Simulation summary

Q: What does PBEsol+D3 give for ordered Ge1.5Sn0.5SiN4 (#6)?
A: The ΔH_mix relative to Ge3Si3N8 (Pm) and Ge3Sn3N8 (Pm) is 31.40 meV atom⁻¹.